Simulation summary

Cu4O3 (space group I41/amd)
functional: vdW-DF-cx
length of lattice vector a: 5.815 Å
c: 9.845 Å
experimental value: a = 5.837, c = 9.932 Å (paramelaconite)